Computed values

reaction Ru(C2H5)(Cp)* → Ru(Cp)* + C2H5* on Ru(10-11) by rev-vdW-DF2 (remark: the barrier may be far too high, as the path may not begin at the reactant's lowest pose) -> Ru-C distance in the transition state (breaking bond) 2.38 Å, magnitude of the transition state's imaginary frequency (rigid slab) 240 cm-1, net Bader charge on the adsorbate in the transition state -0.06 e, zero-point correction to the forward barrier 0.04 eV
ZrAl3-type InPd3 [I4/mmm], r2SCAN structure by r²SCAN + Boltzmann transport with a constant mean free path (remark: this method missed its lab check) -> ordinary weak-field Hall coefficient at 295 K (negative if electron-like) (field along a) 14.5 ×10⁻¹⁰ m³/C, ordinary weak-field Hall coefficient at 295 K (negative if electron-like) (field along c) 0.583 ×10⁻¹⁰ m³/C, ordinary weak-field Hall coefficient at 295 K (negative if electron-like) (averaged over directions) 9.85 ×10⁻¹⁰ m³/C
aqueous acid–base equilibrium [Si(C4H5O6)(OH)3] ⇌ H⁺ + [Si(C4H4O6)(OH)3]⁻, ligand, in any protonation state: L-tartrate by PBE0-D3(BJ)/SMD//B3LYP-D4 with 12 explicit outer waters (remark: the same calculation in ωB97M-V/SMD missed its lab check; the method's mean absolute error on like measurements is 2.2 log units) -> pKa at 25 °C 3.8
anatase TiO2 co-doped with 1 Nd substituting for Ti and 1 interstitial H per 8 formula units, lowest arrangement found, stress-free, space group P1, the ideal anatase cell's axes a ≤ b by r²SCAN+rVV10 (remark: this method missed its lab check; the cell is polar, so this may be a frozen ferroelectric's response) -> soft-mode frequency along a 102 cm-1, soft-mode frequency along b 272 cm-1, soft-mode frequency along c 260 cm-1, soft-mode share of the ionic permittivity along a 0.39, soft-mode share of the ionic permittivity along b 0.32, soft-mode share of the ionic permittivity along c 0.20
amorphous SiO2 with 4.1 OH groups/nm², F atom (bonded to Si; accepting an H bond from O) of intact adsorbed SiF2, coverage 0.69 per nm² by r²SCAN on r²SCAN+rVV10 geometries (remark: one small patch, and a learned potential made the glass; the surface is metastable, as it has a lower form; at best metastable, as a reacted form is lower) -> Bader charge of F (ground state) -0.88 e, Bader charge of F (with the core hole, counting its charge) -0.07 e, adsorbate's gain of Bader electrons with the core hole (which overstates the charge transfer) 0.09
a free-standing (111) film of 4 cation layers cut from cubic (Fm-3m) ZrO2, bare, held to its symmetry by HSE06 on r²SCAN+rVV10 geometries (remark: this method missed its lab check; keeps its phase only while its symmetry is held; the k-mesh can miss a band edge) -> ionisation energy (from the bulk band edge, mean of both faces) 7.82 eV
a-In-Ga-O (cation ratio In:Ga = 3:1), In atom (bonded to 5 O; 2.05 Å from the defect) at an O vacancy (charge 0; the missing O was bonded to 4 In; nearest metals In at 1.9 Å, In at 2.1 Å, In at 2.3 Å, In at 3.0 Å and Ga at 3.2 Å) by r2SCAN (remark: not checked against measurements; a learned potential made the glass; it may ionize in a larger cell; with the core hole its sign may differ) -> initial-state In 1s binding-energy shift (relative to its element's mean in the defect-free film) -0.05 eV, initial-state In 1s binding-energy shift (relative to the same atom without the defect) -0.29 eV
Ag [Fm-3m] by PBEsol on rescaled r²SCAN geometries (remark: not checked against measurements) -> bulk ballistic conductance per area at 300 K (along [001]) 0.870 ×10¹⁵ S/m²
paired Sc_Al substituents at the 180° DW on (10-10) in wz-AlN, the zigzag inversion boundary IDB*, charge 0, defect at (0.333, 0.667, 0) and (0.333, -0.333, 0) of the non-polar parent's cell, one defect per 93 Å² of wall, wall moving held flat by PBEsol on r²SCAN+rVV10 geometries (remark: not checked against measurements) -> barrier for the wall to step through the defect (easier direction) 2.708 eV, barrier for the wall to step through the defect (harder direction) 2.898 eV, highest overall climb for the wall to pass the defect (easier direction) 2.994 eV, highest overall climb for the wall to pass the defect (harder direction) 3.025 eV, barrier for the same area of wall without the defect 2.868 eV
β-phase ZrF4(100), ligand transfer F* + SiHCl(CH3)2 → Cl* + SiHF(CH3)2, which hands Cl to a top Zr atom (originally bonded to 6 F), 1.54 nm² cell by r²SCAN+rVV10 -> Bader charge of the reacting Zr atom at the transition state 2.85 e, Bader charge of the reacting F atom at the transition state -0.80 e, Bader charge of the reacting Si atom at the transition state 2.88 e, Bader charge of the reacting Cl atom at the transition state -0.63 e
fluorinated (-111)-oriented slab of monoclinic HfO2 with 18.3 × 10¹⁴ fluorine atoms per cm², ligand transfer F* + BCl3 → Cl* + BFCl2, which hands Cl to a top Hf atom (originally bonded to 5 F and 3 O), 1.31 nm² cell by rev-vdW-DF2//r²SCAN+rVV10 (remark: r2SCAN+rVV10 missed its lab check on barriers; a lower path may exist; a surface atom is also pulled from its site; the starting site has a lower form; the surface is metastable, as it has a lower form) -> activation barrier (from the adsorbed state) 0.79 eV, transition-state energy (relative to the separated reactants) 0.46 eV, reverse barrier (from the adsorbed products) 0.70 eV
beta-Ga2O3, substitutional Ca impurity at the Ga site, octahedral Ga site, charge -1, no free-carrier scattering, 1e20 defects/cm³ by PBEsol (partly with r²SCAN force constants) + T-matrix and Boltzmann transport (remark: the same calculation in r2SCAN missed its lab check on dopants that give free carriers; the defect's scattering is probably a little low) -> mean phonon-defect scattering rate (1.5 THz) 1.6 ns⁻¹, mean phonon-defect scattering rate (2 THz) 6.5 ns⁻¹, mean phonon-defect scattering rate (3 THz) 47 ns⁻¹, mean phonon-defect scattering rate (4 THz) 43 ns⁻¹, mean phonon-defect scattering rate (6 THz) 45 ns⁻¹
a-In-Zn-O (cation ratio In:Zn = 2:1), O atom (bonded to 2 In and 2 Zn; to 3 In and 2 Zn without the defect; 3.24 Å from the defect) at an O vacancy holding one H (charge +1; as H on metal; the missing O was bonded to 3 In; nearest metals In at 1.8 Å, In at 2.1 Å, In at 3.5 Å, In at 3.6 Å and In at 3.6 Å) by HSE06 on r²SCAN geometries (remark: such values missed their lab check; a learned potential made the glass; includes a lasting rearrangement of the glass) -> quadrupole coupling C_Q of ¹⁷O -2.90 MHz
clean InP(001)-2×4 with mixed dimers, reaction Ga(CH3)3(g) → Ga(CH3)2* + CH3* (dissociative adsorption; Ga(CH3)2 goes to the P atom and CH3 to the In atom) at the two atoms of one dimer (bare In and bare P), 2.77 nm² cell by ωB97M-V//r²SCAN+rVV10 (remark: not checked against measurements) -> adsorption energy before reaction (negative if bound) -0.85 eV, reaction energy (from the separated reactants to the product) -1.18 eV
gas-phase reaction GaCl2(NHiPr) → GaCl2(NH2) + propene by ωB97M-V//PBE0-D3(BJ) (remark: not checked against measurements; the program warned about an electronic state) -> activation enthalpy at 298 K (one step) 328.8 kJ/mol, Gibbs energy of activation at 298 K and 1 bar (one step) 327 kJ/mol, Gibbs energy of activation at 500 K and 1 bar (one step) 326 kJ/mol, Gibbs energy of activation at 700 K and 1 bar (one step) 325 kJ/mol
amorphous InGaZnO4, O atom (bonded to 1 Ga and 2 Zn; 2.55 Å from the defect) at an O vacancy holding two H (charge 0; as two H on metals; the missing O was bonded to 2 In, 1 Ga and 1 Zn; nearest metals In at 2.1 Å, Zn at 2.2 Å, Ga at 2.3 Å, In at 2.6 Å and Zn at 3.0 Å) by LAK on r²SCAN geometries (remark: such values missed their lab check; a learned potential made the glass) -> quadrupole coupling C_Q of ¹⁷O 5.29 MHz
amorphous Al2O3 with 7.2 OH/nm², reaction O-H* + MoO2Cl2 → O-MoO2Cl* + HCl at a full inhibitor layer of pyrrole (bound by pyrrole + OH* → C4H4N* + H2O; 2.7 per nm²), less one molecule per cell,, 1.11 nm² cell, gas at 10 Pa by transition-state theory on rev-vdW-DF2//r²SCAN+rVV10 (remark: not checked against measurements; one patch of a glass that a learned potential made; the slab has a lower form; with estimated vibrations) -> Arrhenius activation energy of desorption of the gaseous product (400 °C) 0.35 eV, log10 of the rate constant of desorption of the gaseous product in s⁻¹ (400 °C) 12.4
gas-phase reaction Al(CH3CH(CH3)O)Cl2 → Al(CH3CH(CH2)O)Cl + HCl by RPBE//PBE0-D3(BJ) (remark: not checked against measurements) -> reaction enthalpy at 298 K 210.3 kJ/mol
amorphous Si3N4 with 4.3 NH2 and 4.3 NH per 100 Å² of surface, reaction Mo(CO)6 → Mo(CO)5* + CO at a full inhibitor layer of methanesulfonic acid (bound by MeSO3H + NH2* → CH3SO3* + NH3; 3.4 per nm²), less one molecule per cell,, 1.16 nm² cell, gas at 10 Pa by transition-state theory on optB88-vdW//r²SCAN+rVV10 (remark: not checked against measurements; its edge-sharing tetrahedra may be unusually reactive; one patch of a glass that a learned potential made; the slab has a lower form; with estimated vibrations) -> log10 of the net rate per site in s⁻¹, ignoring competing reactions (150 °C) -8.9, log10 of the net rate per site in s⁻¹, ignoring competing reactions (250 °C) -7.3, log10 of the net rate per site in s⁻¹, ignoring competing reactions (350 °C) -6.2
gas-phase reaction TaCl4I → TaCl3I + Cl by PBE0-D3(BJ) -> Ta-Cl distance to the leaving ligand in the reactant 2.311 Å, total Wiberg-Mayer bond order to the leaving ligand 0.96, relaxed force constant of the bond that breaks 224 N/m, Bader charge on the leaving ligand in the reactant -0.55 e, electronic dissociation energy to unrelaxed fragments 425 kJ/mol
CH3CHCH2* → CH3CCH2* + H* on the Si-terminated tetragonal WSi2(112) surface by r²SCAN+rVV10//rev-vdW-DF2 (remark: the same calculation in rev-vdW-DF2 missed its lab check) -> activation barrier from the adsorbed reactant 1.36 eV, energy of the transition state relative to the gas-phase reactant -0.18 eV
the gas-phase dissociative ionization e⁻ + Ru(O)H → RuH⁺ + O + 2 e⁻ by r²SCAN-D4//ωB97X-D3(BJ) (remark: not checked against measurements; a ground state's spin is unsure) -> thermochemical threshold energy at 0 K 13.68 eV
Hf2Si [I4/mcm] by r²SCAN + Boltzmann transport (remark: this method missed its lab check) -> phonon-limited resistivity at 295 K (along a) 33.2 μΩ cm, phonon-limited resistivity at 295 K (along c) 13.5 μΩ cm, phonon-limited resistivity at 295 K (averaged over directions) 22.4 μΩ cm
the reaction Al(Me-amd)I* → AlI* + Me-amd* on Al/Ir-terminated IrAl(110), Me-amd: N,N'-dimethylacetamidinate by RPBE//rev-vdW-DF2 (remark: DFT didn't follow the whole path) -> activation barrier from the adsorbed reactant 0.80 eV